[MACE-MPA-0 (machine-learned potential)] Li3Dy in Fm-3m: volume = 23.8 Å³ per atom
[PBEsol] ordered In0.75Ga0.25P0.25As0.75 in R3m, #160, at 4 GPa: volume = 24.7 Å³ per atom
[MEAM (force field)] Al6Co5 in Immm, #71, +0.8% uniaxial strain along [100]: total energy per atom referenced to zero strain = 0.627 meV atom⁻¹, uniaxial stress σ (positive in tension) = 1.997 GPa
[SOGGA] Cu4O5Sn in I4/m, #87: density of electronic states g(E) within roughly 0.2 eV on either side of the Fermi level = 0.513 states/eV per atom